{"formula": "substitutional C on Si sites at the Σ11 (113)[1-10] symmetric tilt grain boundary of fluorite-type NiSi₂", "case": "most favorable segregation site, 1 solute per 0.72 nm²", "xc": "r²SCAN", "shortest C-Si distance from the solute [Å]": 1.82, "shortest C-Ni distance from the solute [Å]": 2.05, "Bader charge of the C solute [e]": -1.94, "Voronoi volume of the C solute [Å³]": 10.5}
{"formula": "NiSi (MnP-type), (111) twin boundary, C on Si site", "case": "most favorable segregation site, 1 solute per 1.14 nm²", "xc": "r²SCAN", "shortest C-Si distance from the solute [Å]": 1.90, "shortest C-Ni distance from the solute [Å]": 2.04, "Bader charge of the C solute [e]": -1.41, "Voronoi volume of the C solute [Å³]": 10.0}
{"formula": "C on the Si site at the (101) twin boundary in C54 TiSi₂", "case": "most stable site, one solute atom per 0.80 nm², with a the shortest axis and c the longest", "xc": "r²SCAN", "shortest C-Si distance from the solute [Å]": 1.86, "shortest C-Ti distance from the solute [Å]": 2.04, "Bader charge of the C solute [e]": -2.30, "Voronoi volume of the C solute [Å³]": 11.4}